- chlorine-passivated germanium (001) surface with 2×1 periodicity, reaction SiH2(g) + Cl* → SiH2Cl* (insertion in a surface bond) at a surface Ge atom, 2.56 nm² cell: HSE06-D3(BJ)//r²SCAN+rVV10 with a ωB97M-V cluster correction (remark: not checked against measurements; a barrierless path may exist; a lower path may exist; a structure isn't fully relaxed; other bonds change too) ΔE‡ measured from the infinitely separated reactants -0.65 eV
- SiHCl3/Si-terminated CoSi2(111) with an Co precoverage of 5.4 nm⁻², 1.12 nm² cell: optB88-vdW//rev-vdW-DF2 (remark: the same calculation in rev-vdW-DF2 missed its lab check on clean surfaces; it may split as it lands; it binds differently on the clean surface) adsorption energy difference from the bare surface (positive if weaker) -0.52 eV
- Al(C2H5)3 adsorbed on Al-terminated RuAl(100) precovered with 2.5 (EtCp) per nm², 1.61 nm² cell: RPBE//rev-vdW-DF2 (remark: the same calculation in rev-vdW-DF2 missed its lab check on clean surfaces; the clean surface's cell may differ in width; it binds differently on the clean surface) adsorption energy difference from the bare surface (positive if weaker) 0.83 eV
- Cu(100) (clean), band of the Mo-Cl stretch of Cl bonded to Mo (one mode per cell) at the reacting site after the step MoO2Cl2 → MoO2Cl* + Cl*, 1.0 nm² cell: DFT-PBEsol (remark: not checked against measurements; the product may have lower forms) out-of-plane IR intensity per cell 34 km/mol
- TiO2 in I4_1/amd, no. 141, anatase structure, in tension along [110], other stresses relaxed: RPBE σ_true (tension, ε = 1%) 1.59 GPa, σ_true (tension, ε = 2.5%) 3.99 GPa, σ_true (tension, ε = 5%) 8.03 GPa
- cubic zinc-blende GaN with 25% of the cations substituted by Zn and 8.33% by Mo, stress-free, one quasi-random Ga32Zn12Mo4N48 cell: DFT (r2SCAN) (remark: not checked against measurements) a lattice parameter 4.546 Å
- NiAl(110) with 4.3 Br per nm² on its terrace, etch step *NiBr + *Br → NiBr2(g) (the Ni is an adatom, and takes Br from the terrace), 0.92 nm² cell: RPBE//r²SCAN+rVV10 (remark: not checked against measurements; the open-shell product is less sure) overall reaction energy to the desorbed products 1.66 eV, ΔE_des of the volatile product from its most stable adsorbed configuration located 1.80 eV
- the aqueous cleavage of the In-O bond of In(OH)2(H2O)-OIn(OH)2(H2O) (a cluster model of In2O3) by water, 3 further explicit waters, in pure water, hydrolysis: PBE0-D3(BJ)/SMD//B3LYP-D4 (remark: this method missed its lab check; includes the metal's uptake of water; the metal may hold too few waters; forms with a further bridge, which can be much lower, were left out) Gibbs free energy of the reactant complex relative to the separated reactants at 25 °C -37.4 kJ mol⁻¹, relative Gibbs free energy of the In–O cleavage TS at 25 °C (separated reactants = 0) -12.3 kJ mol⁻¹, Gibbs free energy of the product complex relative to the separated reactants at 25 °C -20.9 kJ mol⁻¹
- Pd-substituted TaSi2(10-12) (Si-terminated, one Si → Pd, site depth 0.4 Å): rev-vdW-DF2 Pd height above the topmost atoms of the clean surface -0.17 Å, Δr(Pd) relative to the lattice site 0.22 Å, Pd–Si nearest-neighbour distance 2.56 Å, Pd–Ta nearest-neighbour distance 2.73 Å, partial charge on Pd from Bader analysis -0.58 e, maximum relaxation distance of any host atom 0.13 Å
- Ti(N(CH3)2)4/SiH3N(CH3)2 thermal ALD of Ti5Si3 on Si/Ti-terminated Ti5Si3(0001), doses: 10 Pa for 2 s then 100 Pa for 10 s, with 5 s purges: a mean-field microkinetic model on rev-vdW-DF2 (worse than guessing on published processes) (remark: this model missed its lab check; the model has no sink for the precursor's carbon, so any that stays limits growth; no growth of Ti5Si3; that may be false, as this functional puts deposition too far uphill) net Si GPC at 200 °C 0.00 atoms/nm², net Ti GPC at 200 °C 0.00 atoms/nm²
- aqueous [Sn(C3H4N2)2(H2O)2]²⁺, distorted seesaw, singlet, ligand bound by 2 ring N, protonated at ring N ×2; ligand, in any protonation state: imidazole: B3LYP-D4/C-PCM with no outer waters largest harmonic vibrational wave number ν̃ 3823 cm^-1
- monoclinic HfO2 in P2_1/c, no. 14, tin on the hafnium site complexed with a copper interstitial defect, charge +2, spin 1/2, about C1 symmetry, nucleus: Hf with 7 O at 2.04 to 2.23 Å and 1 Cu at 2.56 Å, 2.56 Å from the atom with the most spin: PBEsol on HSE06 geometries (remark: hardly checked against measurements for such a metal; the isotropic part lacks core polarization) isotropic component of the ¹⁷⁷Hf hyperfine tensor -5.35 MHz, axial part (A∥ − A_iso)/2 of the ¹⁷⁷Hf hyperfine tensor -0.24 MHz
- amorphous InGaZnO4 slab bearing 6.9 OH per square nanometer of surface, band of the Ga-O stretch of OH bonded to Ga (one mode per cell) at the reacting site before the step O-Si(SiCl3)Cl2* + H2O → O-Si(SiCl3)Cl(OH)* + HCl (earlier: Si2Cl6 binds at O-H and loses Cl as HCl; SiCl3 = trichlorosilyl), 1.2 nm² cell: rev-vdW-DF2 (remark: not checked against measurements; one small patch, and a learned potential made the glass) out-of-plane IR intensity per cell 14 km/mol
- Ru2Al3 in I4/mmm, no. 139, tin diffusion by exchange with a vacancy, on Al's site, paired with a vacancy of Al, rich limits set by the pure elements or spontaneous vacancies, ignoring other compounds: DFT (r2SCAN) (remark: this method missed its lab check; an upper bound; diffusion in real samples may be far faster) Ru-rich activation energy for diffusion via equilibrium vacancies 3.22 eV, Al-rich activation energy for diffusion via equilibrium vacancies 4.49 eV
- BN in F-43m, no. 216, magnesium on the boron site complexed with a hydrogen interstitial defect, in its lowest form at each charge: hybrid DFT (HSE06) (remark: not checked against measurements) relaxation volume for q = +1, E_F at the VBM 12.2 Å3, relaxation volume in charge state +1 with the Fermi level at the conduction band minimum 12.7 Å3, minimum dE_f/dε over defect orientations for biaxial tensile strain in the (001) plane, q = +1, E_F at the VBM -502 meV/%, maximum dE_f/dε over defect orientations for biaxial tensile strain in the (001) plane, q = +1, E_F at the VBM -469 meV/%, strain derivative of the defect formation energy for uniaxial stress along [110] (tensile strain positive), charge state +1, E_F at the VBM, minimum over defect orientations -281 meV/%, formation energy change per unit tensile strain under [110] uniaxial stress, highest value over orientations, q = +1, E_F at the valence band maximum -226 meV/%
- glassy ZrF4, reaction Zr(py)2* + 4 F* → Zr vacancy + ZrF4(py)2(g) (py = pyridine) at a top Zr atom (originally bonded to 6 F), 1.39 nm² cell: r²SCAN+rVV10 (remark: not checked against measurements; one site of one small amorphous model) E_des(etch product) 3.97 eV
- NHN* → NH* + N* on Ir(100): r²SCAN+rVV10//rev-vdW-DF2 (remark: not checked against measurements) ΔE of reaction with adsorbates at infinite separation -0.46 eV
- OsAl in Pm-3m, dissolved Sn, rich limits set by the pure elements or spontaneous vacancies, ignoring other compounds: DFT (r2SCAN) (remark: this method missed its lab check; this route is in doubt) activation energy for Os-vacancy-mediated diffusion at equilibrium under Os-rich conditions, referenced to the most stable site 4.52 eV, equilibrium activation energy Q for diffusion via Al vacancies in the Os-rich limit, measured from its lowest-energy site 6.00 eV, equilibrium activation energy Q for diffusion via Os vacancies in the Al-rich limit, measured from its lowest-energy site 3.43 eV, activation energy for Al-vacancy-mediated diffusion at equilibrium under Al-rich conditions, referenced to the most stable site 8.44 eV
- Si monovacancy in the vicinity of the Si0.75Ge0.25(001)/SiO2 interface with Si0.75Ge0.25 biaxially strained to the Si lattice parameter, 5.0 Å into the Si0.75Ge0.25 from interface 1, at a site bonded to 1 Ge + 3 Si, Fermi level at the VBM of Si0.75Ge0.25, against Si: hybrid DFT (HSE06) (remark: one site in one model; not converged with the cell's size; not checked against measurements) E_f (q = +1) 3.47 eV, E_f (q = -1) 3.77 eV
- Ru(0001) with 0.25 ML of O in hcp hollows, (2×2), band of the skeletal bend at N bonded to two C and Ti (mixed with the skeletal bend at Ti bonded to three N, two O and three Ru; 2 modes per cell) at the reacting site after the step Ti(NMe2)4 → Ti(NMe2)3* + NMe2*, 1.0 nm² cell: rev-vdW-DF2 (remark: such values missed their lab check in r2SCAN+rVV10; the product may have lower forms) mean harmonic wavenumber weighted by IR intensity 346 cm^-1
- α-quartz SiO2(0001) with 9.7 geminal silanols per nm², N atom (in C6H20AlN3; bonded to 2 C and Al) of reacted Al(NMe2)3 (turned into C6H20AlN3 (with H2 from the slab, on O)), coverage 0.70 per nm²: PBEsol ΔSCF on r²SCAN+rVV10 geometries (remark: its lab check passed, but had no case like this; other products may be lower) N 1s binding energy (referenced to the vacuum level of the adsorbate-free surface, calibrated to one measured line) 403.98 eV
- half-monolayer (2×1) phase of O in triply coordinated sites on Mo(110), C atom (in C4H10O3P; bonded to 3 H and C) of reacted BuPO3H2 (split into C4H10O3P (on Mo) and H (on O)), coverage 0.55 per nm²: r²SCAN on r²SCAN+rVV10 geometries (remark: other products may be lower) net Bader charge of the carbon atom in the ground state -0.03 e
- FeAl in Pm-3m, no. 221, in tension along [100], other stresses relaxed: DFT-PBEsol (remark: not checked against measurements; in r2SCAN an instability sets in before the peak) engineering tensile strain at peak stress 15 %
- F_Se in freestanding 1L WSe2 (2H phase, biaxial strain ε = +2%): dielectric-dependent range-separated hybrid r²SCAN (remark: such values missed their lab check) trap level E_t − E_v (+/0) 1.08 eV, trap depth E_c − E_t (+/0) 1.21 eV, (+1/0) transition level referenced to vacuum -4.77 eV
- tetragonal rutile SnO2, tantalum on the tin site complexed with a vacant tin site, charge -2, spin 1/2, about C1 symmetry, nucleus: Sn with 6 O at 2.02 to 2.08 Å, 2.07 Å from the atom with the most spin: DD-PBE0 on HSE06 geometries Voronoi atomic spin population ρ -0.007 electrons
- a shorted capacitor of wurtzite Al0.67Sc0.33N (0001) between Al(111) electrodes, 8 cation planes thick, ordered alloy with zigzag chains of the rarer cation, fcc Al strained to fit the film, abrupt single-domain model, polarized from bottom to top, with one N moved from the film's outermost layer into the electrode at the top interface, one per 55 Å², neutral cell, planes counted from the interface that the polarization points away from: r²SCAN+rVV10 (remark: not checked against measurements; an electrode reconstructed) DOS(E_F) of cation plane 7 0.013 per eV per cation, DOS(E_F) of cation plane 8 0.087 per eV per cation
- gas-phase dissociation MnCp(CO)(OH2) → Mn(CO)(OH2) + Cp: PBE0-D3(BJ)//ωB97X-D3(BJ) (remark: not checked against measurements; a ground state's spin is unsure) bond cleavage energy at 0 K 3.46 eV
- β-Si3N4 in P6_3/m, no. 176, magnesium on the silicon site complexed with titanium on the silicon site, in its lowest form at each charge: DD-r²SCAN (remark: not checked against measurements) relaxation volume for q = -1, E_F at the VBM 16.6 Å3, relaxation volume in charge state -1 with the Fermi level at the conduction band minimum 14.3 Å3
- Ti–N bond scission by HCl(aq) in the Ti(OH)3-NH2 cluster model of an oxidized Ti nitride surface, 3 further explicit waters, etchant at 1 mol/L, its parts already together, a path on which the metal first binds the new group: LC-ωPBE-D3(BJ)/SMD//B3LYP-D4 (remark: this method missed its lab check; the change with temperature is unreliable; the metal has fewer neighbors than in many solids, so may react far more easily than its film; the metal may hold too few waters; ωB97M-V's barriers on metals are below measured ones) per-bond log10 TST rate (rate in s⁻¹) for 1 M preassociated etchant at T = 80 °C 6.1
- bare TiN(100), surface Ti atom (bonded to 5 N, and to Al of the adsorbate; 0.1 Å below the adsorbate-free surface's top heavy atom) beside the adsorbed product of the step AlMe3 → AlMe2* + Me*, coverage 0.86 per nm²: r²SCAN+rVV10 (remark: the program warned about the relaxation's electronic state; the product may have lower forms) length of the shortest titanium–nitrogen bond 2.02 Å, maximum bond distance r_max(Ti–N) 2.24 Å, d(Ti–Al_ads) 2.69 Å
- amorphous In-Ga-Zn oxide (In:Ga:Zn = 2:3:1), O atom (bonded to 2 In and 1 Zn; 3.18 Å from the defect) at interstitial H (charge +1; as a hydroxyl; nearest metals Ga at 2.5 Å, In at 2.6 Å, In at 2.6 Å, In at 2.8 Å and Zn at 3.2 Å): DFT (r2SCAN) (remark: not checked against measurements; a learned potential made the glass; includes a lasting rearrangement of the glass; without the cell's charged background, about 0.2 eV higher per unit of positive charge; with the core hole its sign may differ) initial-state O 1s core-level shift (CLS) from the mean O binding energy in the defect-free film -0.55 eV, O 1s BE shift (initial state only, same atom, defective minus pristine) -0.18 eV
- wurtzite GaN in P6_3mc, no. 186, iron on the gallium site complexed with sulfur on the nitrogen site, in its lowest form at each charge: hybrid DFT (HSE06) (remark: not checked against measurements) lowest principal value of the force dipole tensor at defect charge q = 0 (positive when it dilates the crystal) 15.7 eV, intermediate eigenvalue of the elastic dipole tensor in charge state 0 (positive for lattice expansion) 17.5 eV, elastic dipole tensor, max. principal value (q = 0, > 0 for expansion) 18.7 eV